## Ni3Fe2Mn [P2/m, #10]
MEAM (force field) results
remark: without LO-TO splitting
top zone-centre optical mode: 274 cm⁻¹

## IrNiSi2 [Pmc21]
GGA-PBE results
remark: without LO-TO splitting
top zone-centre optical mode: 424 cm⁻¹

## WMoSe3Te [P2/m]
MACE-MPA-0+D3(BJ) (machine-learned potential) results
remark: without LO-TO splitting
top zone-centre optical mode: 309 cm⁻¹

## TiZnAs2S8 [C2, #5]
MACE-MPA-0+D3(BJ) (machine-learned potential) results
remark: without LO-TO splitting
top zone-centre optical mode: 392 cm⁻¹

## Sc2YLaO6 [Cm, #8]
MACE-MPA-0 (machine-learned potential) results
remark: without LO-TO splitting
top zone-centre optical mode: 607 cm⁻¹

## TiMnAsSb [P3m1, #156]
MACE-MPA-0 (machine-learned potential) results
remark: without LO-TO splitting
top zone-centre optical mode: 215 cm⁻¹

## Sn3Ti2S10 [C2/m, #12]
MACE-MPA-0+D3(BJ) (machine-learned potential) results
remark: without LO-TO splitting
top zone-centre optical mode: 347 cm⁻¹

## MoNb [P2/m, #10]
MACE-MPA-0 (machine-learned potential) results
remark: without LO-TO splitting
top zone-centre optical mode: 237 cm⁻¹

## Al4ZnCu [I422, #97]
GGA-PBEsol results
remark: without LO-TO splitting
top zone-centre optical mode: 315 cm⁻¹

## ordered GeS0.2Te0.8 [Cm, #8]
PET-MAD-S 1.6 (machine-learned potential) results
remark: without LO-TO splitting
top zone-centre optical mode: 252 cm⁻¹

## GaVC2 [P63mc]
PET-OMAD-S (machine-learned potential) results
remark: without LO-TO splitting
top zone-centre optical mode: 841 cm⁻¹

## GaAlB2N4 [Cm]
PET-OMat-S+D3(BJ) (machine-learned potential) results
remark: without LO-TO splitting
top zone-centre optical mode: 1016 cm⁻¹

## ordered Na0.5Li0.5S [C2/m, #12]
PET-OMat-S (machine-learned potential) results
remark: without LO-TO splitting
top zone-centre optical mode: 462 cm⁻¹

## CoFeNbSi [F-43m, #216]
MACE-MPA-0 (machine-learned potential) results
remark: without LO-TO splitting
top zone-centre optical mode: 303 cm⁻¹

## Ti2SiGe [P21/m]
PET-MAD-S 1.6 (machine-learned potential) results
remark: without LO-TO splitting
top zone-centre optical mode: 439 cm⁻¹

## Ir2TaZrSi2 [Pmn21, #31]
PET-OMat-S (machine-learned potential) results
remark: without LO-TO splitting
top zone-centre optical mode: 413 cm⁻¹